Simulation summary

According to CCSD(T)//ωB97X-D3(BJ), the gas-phase ion-pair formation e⁻ + InH2F → InH2⁺ + F⁻ + e⁻ (remark: not checked against measurements) has a 0 K thermochemical limit for the reaction of 8.46 eV.
At the ωB97M-V//ωB97X-D3(BJ) level, the gas-phase dissociative electron attachment e⁻ + Si(iBu)Cl2 → SiCl2 + iBu⁻ (remark: not checked against measurements) shows a 0 K thermochemical limit for the reaction of 1.75 eV.